According to HSE06, a Si dangling bond (backed by two Si and one Ge, a centre of the Pb family) near the interface of SiO$_{2}$/Si$_{0.75}$Ge$_{0.25}$(001) strained to Si (0.9 Å from interface 1 on the Si$_{0.75}$Ge$_{0.25}$ side) (remark: one site in one model; one charge is only metastable; this method failed its lab check on Si and SiC) has a vertical transition level relative to the valence band maximum of Si$_{0.75}$Ge$_{0.25}$, q = +1 → 0 of 0.09 eV, a relaxation energy after the vertical transition from charge +1 to 0 of 0.30 eV and a ΔQ (+1/0) of 2.5 amu^½ Å. At the HSE06 level, a Si vacancy near the interface of pseudomorphic Si0.75Ge0.25 on Si(001) (4.8 Å into the Si from interface 1, at a site bonded to 4 Si) (remark: one site in one model; this method missed its lab check; includes rebonding) shows a vertical transition level relative to the valence band maximum of Si$_{0.75}$Ge$_{0.25}$, q = -1 → -2 of 0.97 eV, a relaxation energy after the vertical transition from charge -1 to -2 of 0.35 eV, a vertical transition level relative to the valence band maximum of Si$_{0.75}$Ge$_{0.25}$, q = -2 → -1 of 0.43 eV, a relaxation energy after the vertical transition from charge -2 to -1 of 0.18 eV and a ΔQ (-1/-2) of 6.6 amu^½ Å.